| Crystal | Space group | Case | Method | Result |
|---|---|---|---|---|
| Sc2Mg2Rh7P6 | Pn-3m | - | r²SCAN | net magnetic moment 0.00 μB/atom |
| Hg3Te2Cl2 | I2_13 | - | r²SCAN | formation energy -0.54 eV/atom |
| HfTaAl4 | P6_3mc | interstitial hydrogen atom | r²SCAN | binding energy of one added H atom -0.56 eV; volume that one added H atom takes up 3.4 Å³; change of the cell's net moment with one H atom added 0.00 μB |
| sodium lutetium sulfide (NaLuS2) | R-3m | - | r²SCAN | bulk modulus 52 GPa |